| Crystal | Space group | System | Method | Remark | Result |
|---|---|---|---|---|---|
| hexagonal NbSi2 | P6_222 | Ti dopant on a Si site, rich limits from the elemental reference phases or the onset of spontaneous vacancy formation, neglecting secondary compound phases | PBEsol on r²SCAN geometries | not checked against measurements | solution energy (Nb-rich, Ti from bulk Ti) 0.22 eV; solution energy (Si-rich, Ti from bulk Ti) 1.20 eV |
| 3-atom manganese nucleus on the clean ZrN(100) surface | - | lowest-energy flat-lying configuration | r²SCAN+rVV10 | its magnetic state differs between methods | shortest Mn-Mn distance within the cluster 2.85 Å; shortest distance to a surface N atom 2.06 Å; net Bader charge on the cluster -0.08 e; net Hirshfeld spin moment on the cluster 14.0 μB; adhesion energy against the free cluster frozen in this shape (positive if bound) 5.97 eV |
| non-crystalline In–Ga–Zn oxide with [In]:[Ga]:[Zn] = 2:1:2 | - | O atom (bonded to 2 In, 1 Ga and 1 Zn; 2.79 Å from the defect) at an O vacancy holding two H (charge +2; as one H on metal and a hydroxyl; the missing O was bonded to 2 In and 1 Zn; nearest metals In at 1.8 Å, Zn at 2.5 Å, Zn at 2.7 Å, In at 2.8 Å and Zn at 3.2 Å) | r2SCAN meta-GGA | such values missed their lab check; a learned potential made the glass; the structure isn't a minimum in HSE06; includes a lasting rearrangement of the glass; the sign means little, as η is near 1 | quadrupole coupling C_Q of ¹⁷O 3.84 MHz; field-gradient asymmetry η 0.90 |
| β-Si3N4(0001) slab capped with 6.0 OH/nm² and 6.0 NH/nm² | - | etch step (*N)2(*NH)Si(OH) + HF(g) + NH3(g) → (*N)2(*NH)SiF + H2O(g) + NH3(g) (HF replacing OH, with NH3 as the proton's relay), 1.50 nm² supercell | HSE06-D3(BJ)//r²SCAN+rVV10 with a ωB97M-V cluster correction | not checked against measurements; a proton is already shared or passed in the adsorbed state; the surface is metastable, as it has a lower form | co-adsorption energy of both molecules before reaction (negative if bound) -1.35 eV |
| diamond-cubic Ge | Fd-3m | complex of As at a substitutional site and a lattice vacancy, at the measured lattice, charge -2, spin 1/2, about Cs symmetry, nucleus: As with 3 Ge at 2.47 to 2.48 Å, part of the defect, 3.52 Å from the atom with the most spin | r²SCAN on HSE06 geometries | probably depends on the cell's size; sensitive to the k-mesh | quadrupole coupling eQVzz/h of ⁷⁵As -85.6 MHz; net spin on the atom (in its Voronoi cell) 0.005 electrons |
| sapphire (Al2O3) | - | complex of a Zn dopant on an Al site and an O vacancy, defect charge +2, electron spin 1/2, point symmetry ~C1 | DD-PBE0 on HSE06 geometries | - | net spin on all the Al atoms -0.02 electrons; net spin on all the O atoms 0.90 electrons; net spin on all the Zn atoms 0.12 electrons |
| AlClI2(ads) → AlClI(ads) + I(ads) on Al/Cu-terminated θ-CuAl2(101) | - | - | RPBE//rev-vdW-DF2 | this method puts whole depositions too far uphill | reaction energy (each species adsorbed separately) -0.14 eV |
| initially bare Si-Co-Si-trilayer-terminated CoSi2(111) after adsorption of 3.6 I per nm² | - | removal of one surface atom as CoI3(g), surface unit cell of 1.10 nm² | r²SCAN+rVV10 | not checked against measurements; an upper bound | removal energy (at the easiest site found, with any ligands taken from the surface) 5.99 eV |
| trigonal V2N | P-31m | B bound to the V vacancy, B coordinated by 1 N | PBEsol on rescaled r²SCAN geometries | not checked against measurements; the lowest interstitial has a host atom off its site, which may take a high barrier to reach; in the undisturbed crystal it would dissolve less, bind to vacancies more strongly and perhaps move faster | binding energy of interstitial B to the vacancy (positive if they attract, without zero-point energy) 0.47 eV; binding energy of interstitial B to the vacancy (positive if they attract, with zero-point energy from r2SCAN) 0.50 eV |
| gas-phase insertion TS for MoBr4 + SiF2 → Mo(SiBrF2)Br3 | - | triplet PES, step 2/2 | ωB97X-D3(BJ) | - | magnitude of the imaginary frequency 22 cm-1; total Hirshfeld charge on the first reactant's atoms -0.01 e; net spin population on the first reactant's atoms 1.92 |
| isolated Sc atom on substrate-free 1H-MoTe2 single layer with a through-thickness Te divacancy, one Te atom missing from each face at the same lateral site | - | transition-state structure for through-plane migration across the sheet | r²SCAN+rVV10 | - | deformation energy of the sheet 2.41 eV |
| non-crystalline In–Ga–Zn oxide with [In]:[Ga]:[Zn] = 1:3:6 | - | Zn atom (bonded to 4 O; 2.65 Å from the defect) at interstitial H (charge -1; as a hydroxyl; nearest metals Zn at 2.6 Å, Zn at 2.6 Å, Zn at 2.6 Å, Ga at 2.7 Å and Zn at 2.7 Å) | r2SCAN meta-GGA | such values missed their lab check; a learned potential made the glass; metals trap two of the electrons, and in HSE06 such forms are almost never as stable as charge +1; includes a lasting rearrangement of the glass; the sign means little, as η is near 1 | quadrupole coupling C_Q of ⁶⁷Zn 21.7 MHz; field-gradient asymmetry η 0.92 |
| ZB InP | - | complex of a B dopant on an In site and a H interstitial defect, charge -1, atom: P with 3 In at 2.52 Å, 2.3 Å from the defect | HSE06 ΔSCF on r²SCAN geometries | such values missed their lab check, which had only other elements; one k-point can split like atoms by about 0.3 eV | core-level P 2p binding-energy shift (relative to the perfect crystal) -0.86 eV |
| pristine TiN(100) surface | - | reaction W(NtBu)2(NMe2)2 → W(NtBu)2(NMe2)* + NMe2* (dissociative adsorption), surface cell area 1.16 nm² | rev-vdW-DF2//r²SCAN+rVV10 | not checked against measurements | adsorption energy before reaction (negative if bound) -2.71 eV; reaction energy (from the separated reactants to the product) -1.95 eV; reaction energy (from the separated reactants to the product, at the best site found) -2.87 eV |
| the first transition state in the aqueous cleavage of the Si-N bond of SiF3-NHSi(NH2)3 (a cluster model of silicon nitride) by water | - | 3 further explicit waters, in pure water, associative path; at this point: Si-O forms | ωB97M-V/SMD//B3LYP-D4 | the vibrations don't confirm a saddle | Si-N Wiberg bond order (bond to the leaving group) 0.87; intrinsic atomic orbital charge on the central Si 2.07 e; intrinsic atomic orbital charge on the leaving N -1.23 e |
| MgZnO2 (Pmc21) with H replacing 3.12% of the O atoms, i.e. 1.3×10²¹ H atoms per cm³ | - | ordered alloy, periodic array of neutral dopants, site beside 2 Mg and 2 Zn, at the undoped r2SCAN lattice, site symmetry m, no spin-orbit coupling | r2SCAN meta-GGA | not checked against measurements; another form is close in energy, and other methods may prefer it; the Fermi level is uncertain | Fermi level above the conduction band edge 0.778 eV |
| substitutional Ti on the W site in freestanding 2H-WTe2 monolayer | - | - | r²SCAN+rVV10 | - | most stable charge with Fermi level in mid gap -1 e |
| product-side complex on the gas-phase ligand-exchange pathway from HfH2(CH3O)2 + SiH4 to HfH3(CH3O) + SiH3OCH3 | - | singlet state | ωB97X-D3(BJ) | - | Si-O distance (bond that the reaction forms) 1.71 Å; Si-O Mayer bond order (bond that the reaction forms) 0.84 |
| porous organosilicate glass (SiCOH) with a CH3:Si ratio of 2:3 (Si27C18O45H54 model) | - | reaction Si-CH3 + CH3OH → Si-OCH3 + CH4 of one molecule with one Si-CH3 bond, one bond chosen for a low TS, 1.84 Å long, coordination 3 O + 1 C at the attacked Si and 3 H + 1 Si at the leaving C, angles to the bond at that C 110°, 111°, 111° | PBE0-D3(BJ) on r²SCAN+rVV10 geometries | not checked against measurements; the glass is a bond-switching model | energy of the molecule beside the bond before it reacts (relative to the free gas and the empty glass) -0.52 eV |
| SiO2/4H-SiC(11-20) interface | - | O atom (bonded to 3 Si at 1.67 to 1.79 Å; bonded to the added Si; 1.3 Å into the amorphous SiO2 from the interface) at Si on C's site (charge +2; 0.3 Å into the 4H-SiC from the interface) in a stack | r²SCAN ΔSCF on HSE06 geometries | atoms' shifts narrowly missed their lab check; one small model of the interface; includes a wider rearrangement of the stack; atoms move off their sites | core-level O 1s binding-energy shift (relative to the mean line inside the amorphous SiO2 without the defect) 1.79 eV |
| Zn–S bond cleavage in Zn(OH)(H2O)2-SH (a cluster model of ZnS) by HCl in aqueous solution | - | 3 additional explicit water molecules, 1 M pre-associated etchant, alternative to the lowest pathway found, incoming group binds to the metal first | ωB97M-V/SMD//B3LYP-D4 | this method missed its lab check; the metal has fewer neighbors than in many solids, so may react far more easily than its film; the metal may hold too few waters; ωB97M-V's barriers on metals are below measured ones | Gibbs energy barrier at 25 °C (largest rise from the reactants or any minimum reached first) 76.3 kJ/mol |
| F-covered Si(111) at 19.5 F atoms/nm², starting from the clean (2×2) reconstruction with adatoms and rest atoms | - | reaction HF(g) → F(surface) + 1/2 H2(g), surface unit cell of 1.53 nm² | HSE06//r²SCAN+rVV10 | r2SCAN+rVV10 missed its lab check on metals; a rebuilt layer, which a real surface needn't reach | mean reaction energy (from zero up to this coverage) -1.37 eV |
| amorphous-phase HfSiO4 | - | reaction Si-O + CH3OH → Si-OCH3 + H-O of one molecule with one Si-O bond, at one 1.62 Å bond chosen for a low-energy saddle point, where the Si under attack has 4 O neighbours and the leaving O has 1 Si and 2 Hf, its other bonds lying at 93° and 171° to this one | r²SCAN+rVV10 | a learned potential made the glass; other bonds change too; the highest of 2 saddles; the attacked bond doesn't fully break; a higher saddle may lie on the way | zero-point correction to the transition-state energy (relative to the free gas and the empty glass) 0.01 eV |
| AuAl2 | Fm-3m | Al migration by the vacancy mechanism, self-diffusion | RPBE on r²SCAN geometries | not checked against measurements; activation energies built on it missed their lab check | migration barrier (in all three dimensions) 0.86 eV |